When orthorhombic Ag5La3 (Fdd2) is calculated with r2SCAN, the formation energy is -0.24 eV per atom. When monoclinic CaSrN (C2/m) is calculated with r²SCAN+rVV10, the formation energy is -0.82 eV per atom.